{"compound": "SnGeSi10", "space_group": "Pm, monoclinic", "method": "revPBE", "remark": "doubtful: it includes the strain energy of another functional's geometry", "energy of mixing from GeSi5 and SnSi5 in the P2/m structure [meV/atom]": -0.402}